First-principles data

orthorhombic ZnHg₄Se₄Te (Imm2) by PET-OMAD-S (machine-learned potential) → ΔH_f -0.25 eV atom⁻¹
rhombohedral Ga₂Zn₃Se₆ (R3), neutral Ga vacancy defect (site 1 of 2), cell size N_atoms = 44 by DSH → calculated maximum bandgap in the neighbourhood of the Fermi energy 1.704 eV, net spin magnetization integrated over the cell 3 μ_B, maximum spin magnetic moment on a single atom 0.458 μ_B
CBiO₃, atomically thin sheet by LDA → electron affinity (EA) 3.26 eV
orthorhombic YTaO₄ (yttrium tantalate) (Pmn2₁) by vdW-DF3-opt2 (remark: doubtful) → electron band mass 2.81 m₀
monoclinic Be₈Rb₂As₅P (P2/m) by CAM-B3LYP → calculated energy gap 3.35 eV
BeP2 (C2/c), (001) surface, 3.7 Å film by WC (remark: doubtful: it includes the strain energy of another functional's geometry) → γ_surf 1.44 J/m²
Nb5Ru6Pt (Immm) by r²SCAN+SOC → mean density of states in a window of roughly ±0.4 eV centred on E_F 0.674 states/eV per atom
NaInSe2 (R-3m), (11-20) surface, 6.0 Å film by PBE0@PBE → calculated smallest valence-to-conduction band gap at the same k-point 2.544 eV
Ra2ZrO4 (I4/mmm), neutral Ra vacancy, 35-atom cell by M06-SX → calculated maximum bandgap in the neighbourhood of the Fermi energy 4.175 eV, calculated HOMO-LUMO energy gap ΔE_HL 0.519 eV, net spin magnetization integrated over the cell 2 μ_B, maximum spin magnetic moment on a single atom 0.427 μ_B
AgCu9 (C2/m), (010) surface, 7.2 Å film by optPBE-vdW → E_vac − E_F 4.71 eV
rhombohedral InTlSr₂I₆ (R3), neutral Sr vacancy defect (site 2 of 2), cell size N_atoms = 30 by HSE06 → calculated maximum bandgap in the neighbourhood of the Fermi energy 2.294 eV, calculated HOMO-LUMO energy gap ΔE_HL 0.667 eV
orthorhombic CoAsS (cobalt arsenic sulfide) (Pca2₁), (010) slab, 5.5 Å thick film by HSE06 → electron affinity (EA) 4.36 eV